Calculations on N [P63/mmc] with r2SCAN+D3(BJ) yield a structural energy difference relative to the Immm form of 5.45 meV per atom.
With RPA@r2SCAN, we obtain for Ti3Ru [P4/mmm] a structural energy difference relative to the Immm form of 36.84 meV per atom.
Calculations on CaO2 [Cmcm] with r2SCAN+rVV10 (remark: doubtful: it includes the strain energy of another functional's geometry) yield a structural energy difference relative to the Immm form of 58.82 meV per atom.